First-principles data

We ran DFT (r2SCAN) on ordered Ba₃.₅Sr₀.₅PbTe₅ in Amm2, No. 38 (remark: doubtful: the cell and its end members may not have kept one structure) and found that its mixing energy relative to Sr₄PbTe₅ and Ba₄PbTe₅ in the I4/mmm structure is 6.390 meV/atom.